Computed values

compound	symmetry	system	functional	remark	result
ruthenium monosilicide	Pm-3m, No. 221	Ag-for-Ru substitution (Ag_Ru)	optB86b-vdW on r2SCAN geometries	not checked against measurements; may not be converged with the cell's size	solution energy of Ag relative to bulk Ag and bulk Ru 3.66 eV
an extra Rh atom in amorphous Ge2As3Se5	-	charge +2, Fermi level at mid-gap, mean over cells' lowest sites	PBEsol on r2SCAN geometries	not checked against measurements; a learned potential made the glass; the guest binds to a flaw of the glass in some cells; charge or spin leaves the guest in some cells; an electronic state is unsure; the glass settled further in some cells	insertion energy relative to bulk Rh 0.51 eV; dissolution energy with respect to a free Rh atom -6.16 eV
a-SiOₓ, x = 1.5, with a single Y interstitial	-	charge 0, mean over cells' lowest sites	HSE06 on r2SCAN geometries	not checked against measurements; the glass is a bond-switching model	dissolution energy with respect to a free Y atom -3.28 eV
titanium carbide	Fm-3m, No. 225	Na-for-Ti substitution (Na_Ti), rich limits set by the pure elements or spontaneous vacancies, ignoring other compounds	PBEsol on r2SCAN geometries	not checked against measurements	Na impurity formation energy in the Ti-rich limit, referenced to bulk Na 6.87 eV; Na impurity formation energy in the C-rich limit, referenced to bulk Na 6.20 eV
zirconium disilicide	Cmcm, No. 63	Cd-for-Si substitution (Cd_Si), the lowest of the inequivalent sites, rich limits set by the pure elements or spontaneous vacancies, ignoring other compounds	optB86b-vdW on r2SCAN geometries	not checked against measurements	Cd impurity formation energy in the Zr-rich limit, referenced to bulk Cd -0.23 eV; Cd impurity formation energy in the Si-rich limit, referenced to bulk Cd 0.77 eV
Ta	P42/mnm	interstitial Ir	r²SCAN	not checked against measurements	heat of solution of Ir from bulk iridium 1.54 eV
excess W atom in non-crystalline GeS2	-	charge +3, Fermi level at mid-gap, mean over cells' lowest sites	r²SCAN	not checked against measurements; a learned potential made the glass; charge or spin leaves the guest in some cells; the guest binds to a flaw of the glass in some cells	insertion energy relative to bulk W 2.57 eV; dissolution energy with respect to a free W atom -5.35 eV
an extra In atom in amorphous SiOₓ with x = 1.75	-	charge +1, Fermi level at mid-gap, mean over cells' lowest sites	r²SCAN	not checked against measurements; the glass is a bond-switching model	insertion energy relative to bulk In 1.14 eV; dissolution energy with respect to a free In atom -1.26 eV
Ni2Al3	P-3m1	Mo on Al's site, the lowest of the inequivalent sites, rich limits set by the pure elements or spontaneous vacancies, ignoring other compounds	RPBE on r2SCAN geometries	not checked against measurements	Mo impurity formation energy in the Ni-rich limit, referenced to bulk Mo 1.26 eV; Mo impurity formation energy in the Al-rich limit, referenced to bulk Mo 2.25 eV
tungsten mononitride	Pm-3m, No. 221	La-for-W substitution (La_W)	optB86b-vdW on r2SCAN geometries	not checked against measurements	solution energy of La relative to bulk La and bulk W 3.89 eV
tantalum nitride	P-62m, No. 189	Pt-for-N substitution (Pt_N), rich limits set by the pure elements or spontaneous vacancies, ignoring other compounds	RPBE on r2SCAN geometries	not checked against measurements; may not be converged with the cell's size	Pt impurity formation energy in the Ta-rich limit, referenced to bulk Pt 4.86 eV; Pt impurity formation energy in the N-rich limit, referenced to bulk Pt 6.83 eV
an extra Ru atom in amorphous La2Hf2O7	-	charge +1, Fermi level at mid-gap, mean over cells' lowest sites	r2SCAN+rVV10 on r2SCAN geometries	not checked against measurements; a learned potential made the glass; the glass settled further in some cells	insertion energy relative to bulk Ru 2.51 eV; dissolution energy with respect to a free Ru atom -4.16 eV
excess Sn atom in non-crystalline Ta3N5	-	charge +4, Fermi level at mid-gap, mean over cells' lowest sites	HSE06 on r2SCAN geometries	not checked against measurements; a learned potential made the glass	dissolution energy with respect to a free Sn atom -4.82 eV
molybdenum monocarbide	P-6m2, No. 187	Mn-for-Mo substitution (Mn_Mo)	optB86b-vdW on r2SCAN geometries	not checked against measurements	solution energy of Mn relative to bulk Mn and bulk Mo 0.94 eV
an extra P atom in amorphous Ta50Si20N30	-	relaxed from the largest voids, mean over sites	RPBE on r2SCAN geometries	not checked against measurements; a learned potential made the glass; the glass settled further at some sites	insertion energy relative to bulk P 0.09 eV
TiSi2	Fddd	K on Si's site	optB86b-vdW on r2SCAN geometries	not checked against measurements	solution energy of K relative to bulk K and bulk Si 5.19 eV